First-principles data

Ba4Ti2PtO10 (Cmce), neutral missing O atom (VO) (next to 2 Ti), 34-atom cell by DFT (PBEsol) -> mean outward displacement of first-shell atoms from the defect site 0.036 Å, maximum atomic displacement in the host lattice 0.341 Å
CdZnO2 (P4/mmm), (110) surface, 9.1 Å film by PW91 -> electron work function 4.58 eV
SnPtS2Se2 (P2/m), two-dimensional crystal, 3 layers by r²SCAN+rVV10 -> theoretical energy gap 1.18 eV
(001) SnGeO4 surface (I41/a), 10.7 Å film by DFT (PBEsol) -> E_vac − E_CBM 6.59 eV
BaSr2O3 (P-3m1), neutral missing O atom (VO) (next to 6 Sr), 24-atom cell by HSE06 hybrid DFT (remark: doubtful: the moment doesn't fit the electron count, so bands are partly filled on this k-mesh) -> theoretical largest gap near E_F 2.105 eV, theoretical highest occupied to lowest unoccupied eigenvalue gap 0.000 eV, total spin moment m_s of the cell 1.5 μ_B, highest spin magnetic moment among all atomic sites 0.034 μ_B
(010) TaNb5P6 surface (Imm2), 10.0 Å film by r2SCAN meta-GGA (remark: doubtful: it includes the strain energy of another functional's geometry) -> surface formation energy 2.78 J m-2
WTiO4 (P-421m) by DFT (PBE) -> ΔH_f -2.40 eV per atom
(010) CuInTe2 surface (C2/m), 6.2 Å film by DFT (PBE) -> surface formation energy 0.33 J m-2